Computed values

According to DFT-LDA, the tetragonal (P42/nmc) phase of HfO₂ with cation-site Al on 6.25% of cation sites and anion-site F on 3.12% of anion sites (no applied stress, one SQS realization with cell contents Hf₃₀Al₂O₆₂F₂) (remark: not checked against measurements) has a calculated band gap (counting any defect levels) of 4.36 eV.

At the rev-vdW-DF2//r2SCAN+rVV10 level, initially bare CoSi2(111), ending in a Si-Co-Si trilayer, after adsorbing 3.6 H per nm² (1.10 nm² cell) shows a work function of 4.99 eV and a change in work function from the unmodified surface of -0.31 eV.

At the rev-vdW-DF2 level, Cl₂ on Mo(110) precovered with 0.5 ML O in threefold hollow sites, (2×1) cell (coverage 0.89 per nm², reacted: split into 2 × Cl (on Mo), 1 Cl-Cl bond opened) (remark: not checked against measurements) shows a reactive adsorption energy from the gas (negative if exothermic) of -4.92 eV.

According to transition-state theory on rev-vdW-DF2//r2SCAN+rVV10, the reaction O-H* + HfCp2Me2 → O-Hf(C5H5)2Me* + CH4 (HfCp2Me2 = bis(cyclopentadienyl)dimethylhafnium) on Cu₂O(100) with 5.6 bridging OH/nm² (model of native copper oxide) (surface cell area 1.43 nm², p = 10 Pa) (remark: this method missed its lab check on sticking probabilities) has a Arrhenius activation energy of the reaction from the adsorbed state (250 °C) of 0.40 eV, a log10 of the rate constant of the reaction from the adsorbed state in s⁻¹ (250 °C) of 7.2, a log10 of the reverse rate constant in s⁻¹ (250 °C) of -8.9 and a log10 of the reaction probability per collision (250 °C) of -4.0.

According to r2SCAN meta-GGA, a freestanding NW (wire axis ∥ [001], D = 1.28 nm) of WSi₂ (I4/mmm) (75-atom W₂₅Si₅₀ repeat unit, axial transport at 300 K) (remark: not checked against measurements) has a ballistic conductance (Fermi level shifted by -0.2 eV) of 11.4 G₀, a ballistic conductance (Fermi level shifted by -0.1 eV) of 11.6 G₀, a ballistic conductance (Fermi level shifted by +0.1 eV) of 7.93 G₀ and a ballistic conductance (Fermi level shifted by +0.2 eV) of 7.16 G₀.

At the DFT-LDA level, Y/Ta-codoped ZrO₂ in the antipolar Pbca phase, 3.12 cation% Y and 3.12 cation% Ta (no applied stress, one SQS realization with cell contents Zr₃₀YTaO₆₄) (remark: not checked against measurements) shows an energy relative to the polar Pca21 phase of -13.9 meV per formula unit.

At the HSE06 hybrid DFT level, C on O's site in HfZrO4 (Pc) (polar orthorhombic phase, Hf and Zr in alternate (001) planes, charge -1, spin 1/2, on the O site with 2 Hf and 2 Zr at a mean 2.19 Å, about C1 symmetry, nucleus: O with 2 Zr at 2.02 to 2.16 Å and 1 Hf at 2.15 Å, 2.84 Å from the atom with the most spin) (remark: this charge is never the stable one) shows a principal ¹⁷O hyperfine value (smallest in size) of -3.81 MHz, a principal ¹⁷O hyperfine value (middle in size) of -3.93 MHz, a principal ¹⁷O hyperfine value (largest in size) of -11.6 MHz and a core-polarization part of the isotropic ¹⁷O hyperfine coupling of 1.91 MHz.

At the ωB97M-V//ωB97X-D3(BJ) level, the gas-phase ion-pair formation e⁻ + Ru(CO)3(tBu-dad) → Ru(CO)2(tBu-dad)⁻ + CO⁺ + e⁻ (tBu-dad: 1,4-di-tert-butyl-1,4-diazabutadiene) (remark: not checked against measurements) shows a thermochemical threshold energy at 0 K of 13.76 eV.